Calculated properties

PBEsol predicts that Mg3GaAs in Pm-3m (remark: without LO-TO splitting) has a highest-frequency Γ mode without LO–TO splitting of 415 cm⁻¹. PBEsol gives SnGeSTe in R3m (-1.2% biaxial strain in the (0001) plane) (remark: without LO-TO splitting) a highest-frequency Γ mode without LO–TO splitting of 200 cm⁻¹. PBE gives orthorhombic Al₄P₂AsSb in Pmm2 (at 1.5 GPa) (remark: without LO-TO splitting) a highest-frequency Γ mode without LO–TO splitting of 400 cm⁻¹. PET-OMAD-S (machine-learned potential) predicts that cubic Na₂O in Pn-3m (remark: without LO-TO splitting) has a highest-frequency Γ mode without LO–TO splitting of 438 cm⁻¹.